Calculated properties

DFT (PBEsol) run on HfMo2V8W (space group P3m1) finished: N(E) within ~0.4 eV of EF = 0.791 states/eV per atom
HSE06 hybrid DFT run on CoNi4PdPt2Si4 (space group Amm2), biaxial ε∥ = +1%, (001) plane finished: N(E) within ~0.4 eV of EF = 0.211 states/eV per atom, ΔE vs. the undeformed cell = 2.505 meV atom⁻¹, average in-plane stress (σxx + σyy)/2 (tensile > 0) = 3.207 GPa